Calculated properties

wurtzite ZnO, $\mathrm{N_{i}}$, charge +2, spin 1/2, about Cs symmetry, nucleus: Zn with 3 O at 1.89 to 1.96 Å and 1 N at 1.97 Å, 1.97 Å from the atom with the most spin by PBEsol on HSE06 geometries (remark: this charge is never the stable one) => ⁶⁷Zn electric quadrupole coupling e²qQ/h 26.6 MHz, N↑ − N↓ in the atom's Voronoi cell 0.005 electrons
InGaZnO$_4$ (P2/m), ($\mathrm{Sn_{In}}$ + $\mathrm{Va_{In}}$) complex, Ga and Zn ordered in rows, charge -1, spin 1/2, on the In site with 6 O at a mean 2.19 Å and the In site with 6 O at a mean 2.19 Å, about C1 symmetry, nucleus: Zn with 5 O at 1.97 to 2.20 Å, 2.02 Å from the atom with the most spin by PBEsol on HSE06 geometries => ⁶⁷Zn electric quadrupole coupling e²qQ/h -12.3 MHz, N↑ − N↓ in the atom's Voronoi cell 0.041 electrons